AgCuSb2Sr (space group I-4m2) by r2SCAN+rVV10 -> mean Bader charge (Sr) 1.44 e, mean Bader charge (Cu) 0.00 e, mean Bader charge (Ag) -0.22 e, mean Bader charge (Sb) -0.61 e
Ti2RhN (space group R-3m) by r2SCAN -> mean Bader charge (Ti) 1.55 e, mean Bader charge (Rh) -1.25 e, mean Bader charge (N) -1.84 e
C6Ca (space group P63/mmc) by r2SCAN -> mean Bader charge (Ca) 1.36 e, mean Bader charge (C) -0.23 e
Ga3GeZr4 (space group Pmm2) by r2SCAN -> mean Bader charge (Zr) 1.35 e, mean Bader charge (Ga) -1.28 e, mean Bader charge (Ge) -1.55 e